With r²SCAN, we obtain for a neutral aluminum antisite on the gallium site (Al_Ga) in orthorhombic ScZnGaAl [Pmmm] (32-atom cell, from the pure elements) a formation energy E_f of 0.13 eV.

Calculations on a neutral lutetium antisite on the rhodium site (Lu_Rh) (next to 6 Lu and 3 Sn) in trigonal LuRhSn [P31m] (27-atom cell, from the pure elements) with optB88-vdW (remark: doubtful: it includes the strain energy of another functional's geometry) yield a formation energy E_f of 2.92 eV.

Calculations on a neutral Sb-on-In antisite (site 2 of 2) in InAl2Sb3 [Pm] (48-atom cell, from the pure elements) with PET-OMat-S (machine-learned potential) yield a formation energy E_f of 1.21 eV.

With PET-MAD-S 1.6 (machine-learned potential), we obtain for a neutral vacant selenium site (Va_Se) (next to 3 In and 1 Mg) in tetragonal MgIn₅Se₈ [I4̄m2] (28-atom cell, from the pure elements) a formation energy E_f of 2.99 eV.

With LDA, we obtain for a neutral oxygen interstitial defect (Oᵢ) in rhombohedral Pd₃In₂S₂ [R3̄m] (28-atom cell, from the pure elements) (remark: doubtful: it includes the strain energy of another functional's geometry) a formation energy E_f of -0.90 eV.

With r²SCAN, we obtain for the neutral zinc self-interstitial (Znᵢ) in tetragonal Cr₄ZnGaS₈ [I4̄m2] (28-atom cell, from the pure elements) a formation energy E_f of 1.93 eV.

With BEEF-vdW, we obtain for the neutral manganese self-interstitial (Mnᵢ) in trigonal Ti₂MnTe₆ [P3̄m1] (36-atom cell, from the pure elements) (remark: doubtful: it includes the strain energy of another functional's geometry) a formation energy E_f of 0.12 eV.

Calculations on a neutral vacant beryllium site (Va_Be) (site 1 of 2) in C14 Be₂W [P6₃/mmc] (36-atom cell, W-rich) with PET-OMat-S (machine-learned potential) yield a formation energy E_f of 2.06 eV.

Calculations on a neutral arsenic antisite on the zinc site (As_Zn) in trigonal LaAuZnAs₂ [P3m1] (45-atom cell, from the pure elements) with vdW-DF-C09 (remark: doubtful: it includes the strain energy of another functional's geometry) yield a formation energy E_f of 1.53 eV.

Calculations on a neutral vacant fluorine site (Va_F) in cubic Cs₂NaWF₆ [Fm3̄m] (30-atom cell, from the pure elements) with PBEsol yield a formation energy E_f of 5.50 eV.

With GAM, we obtain for a neutral vacant selenium site (Va_Se) (site 7 of 8) in triclinic TiSn₂PtSe₈ [P1] (24-atom cell, from the pure elements) (remark: doubtful: it includes the strain energy of another functional's geometry) a formation energy E_f of 0.78 eV.

Calculations on a neutral vacant iridium site (Va_Ir) in hexagonal W₂Ru₃Ir₃ [P6̄m2] (24-atom cell, from the pure elements) with PET-OMat-S (machine-learned potential) yield a formation energy E_f of 3.48 eV.

With HSE06, we obtain for a neutral titanium antisite on the molybdenum site (Ti_Mo) in trigonal Ti₅MoC₄Si₂ [P3m1] (48-atom cell, from the pure elements) (remark: doubtful: it includes the strain energy of another functional's geometry) a formation energy E_f of -1.34 eV.

With r²SCAN, we obtain for a neutral vacant carbon site (Va_C) in tetragonal Si₄CGe₃ [P4̄m2] (64-atom cell, from the pure elements) a formation energy E_f of 0.37 eV.

Calculations on a neutral oxygen interstitial defect (Oᵢ) in trigonal ordered NbWS₃.₅Te₀.₅ [P3m1] (36-atom cell, from the pure elements) with r²SCAN+D3(BJ) (remark: doubtful: the cells may differ in a second way, such as a distortion that only some of them made, so their differences needn't come from the stated change) yield a formation energy E_f of -2.54 eV.

Calculations on a neutral nickel antisite on the arsenic site (Ni_As) (site 2 of 3) in tetragonal Ca₂Pd₃NiAs₄ [P4̄m2] (30-atom cell, from the pure elements) with OFR2 (remark: doubtful: it includes the strain energy of another functional's geometry) yield a formation energy E_f of 0.80 eV.

Calculations on a neutral Si-on-Cu antisite in Cu2HgSiS2Se2 [C2] (32-atom cell, from the pure elements) with HSE06 (remark: doubtful: it includes the strain energy of another functional's geometry) yield a formation energy E_f of 3.34 eV.

Calculations on a neutral vacant ytterbium site (Va_Yb) in cubic Laves phase YbRh₂ (24-atom cell, Yb-rich) with r²SCAN (remark: doubtful: it includes the strain energy of another functional's geometry) yield a formation energy E_f of 4.29 eV.

With HSE06, we obtain for a neutral ruthenium antisite on the boron site (Ru_B) in cubic TaRu₃B [Pm3̄m] (40-atom cell, from the pure elements) (remark: doubtful: it includes the strain energy of another functional's geometry) a formation energy E_f of 7.53 eV.

Calculations on a neutral vacant gallium site (Va_Ga) (site 2 of 5) in trigonal Ga₅AlP₂As₄ [P3m1] (36-atom cell, from the pure elements) with r²SCAN (remark: doubtful) yield a formation energy E_f of 4.55 eV.

With r²SCAN, we obtain for a neutral vacant nitrogen site (Va_N) (site 3 of 3) in orthorhombic B₃N₂P [C222] (24-atom cell, from the pure elements) a formation energy E_f of 4.45 eV.

Calculations on a neutral Be vacancy (14-fold site) in Be12Mo [I4/mmm] (52-atom cell, Mo-rich) with r²SCAN+SOC (remark: doubtful: it includes the strain energy of another functional's geometry) yield a formation energy E_f of 1.36 eV.

With PBEsol, we obtain for a neutral Te-on-Se antisite (site 2 of 2) in Cu3Ga3Se2Te4 [Cc] (24-atom cell, from the pure elements) a formation energy E_f of 0.41 eV.

Calculations on a neutral hafnium antisite on the tellurium site (Hf_Te) (site 4 of 4) in trigonal ordered Hf₀.₇₅Ti₀.₂₅SeTe [P3m1] (36-atom cell, from the pure elements) with r²SCAN+D3(BJ) yield a formation energy E_f of 3.71 eV.

Calculations on the neutral sulfur self-interstitial (Sᵢ) in trigonal ordered PtS₀.₈Se₁.₂ [P3̄m1] (45-atom cell, from the pure elements) with optB88-vdW (remark: doubtful: it includes the strain energy of another functional's geometry) yield a formation energy E_f of 1.48 eV.

Calculations on a neutral Pd vacancy in PdCu2Se4 [Imma] (28-atom cell, from the pure elements) with MS-B86bl (remark: doubtful: it includes the strain energy of another functional's geometry) yield a formation energy E_f of 2.14 eV.

With HSE06, we obtain for a neutral gold antisite on the copper site (Au_Cu) (next to 1 Au, 1 Cu and 6 Sn) in trigonal AuCu₃Sn₂Bi₂ [P3m1] (32-atom cell, from the pure elements) (remark: doubtful: it includes the strain energy of another functional's geometry) a formation energy E_f of -0.21 eV.

With PBEsol, we obtain for a neutral vacant sulfur site (Va_S) (next to 1 Hg and 3 Zn) in monoclinic Hg₂ZnSTe₂ [Cm] (36-atom cell, from the pure elements) a formation energy E_f of 1.66 eV.

Calculations on a neutral vacant zinc site (Va_Zn) in hexagonal CaAu₆Zn₆ [P6/mmm] (39-atom cell, from the pure elements) with HSE06 (remark: doubtful: it includes the strain energy of another functional's geometry) yield a formation energy E_f of 0.77 eV.

Calculations on a neutral sulfur antisite on the molybdenum site (S_Mo) (site 3 of 3) in a sheet of Ta₂Mo₃S₁₀ (30-atom cell, from the pure elements) with r²SCAN+D3(BJ)-ATM yield a formation energy E_f of 5.31 eV.

Calculations on a neutral carbon interstitial defect (Cᵢ) in rhombohedral Y₈Si₃Te₄Se [R3̄m] (32-atom cell, from the pure elements) with HSE06 (remark: doubtful: it includes the strain energy of another functional's geometry) yield a formation energy E_f of 2.07 eV.

With r²SCAN, we obtain for a neutral vacant germanium site (Va_Ge) in orthorhombic Cs₂GeAs₂ [Ibam] (30-atom cell, from the pure elements) a formation energy E_f of 3.51 eV.